Computed values

interstitial H near the interface of nitrided SiO2 on Si0.75Ge0.25(110) strained to Si, 9.5 Å into the Si0.75Ge0.25 from interface 1, bonded to 2 Si at charge +1, bonded to 1 Si at charge -1
functional: HSE
remark: one site in one model; a metastable level; this method missed its lab check
vertical level above valence band of Si0.75Ge0.25 (charge +1 to 0): 0.78 eV
relaxation energy after the vertical transition (charge +1 to 0): 0.06 eV
vertical level above valence band of Si0.75Ge0.25 (charge 0 to +1): 0.64 eV
relaxation energy after the vertical transition (charge 0 to +1): 0.07 eV
mass-weighted displacement ΔQ between the charge states (+1/0): 1.2 amu^½ Å